Computed values

Task: estimate the DFT (r2SCAN) result for orthorhombic Ir6Rh5Ni (space group Immm).
Answer: ρλ along the worst axis 6.62 ×10⁻¹⁶ Ω m² and transport spin polarization P_t -33 %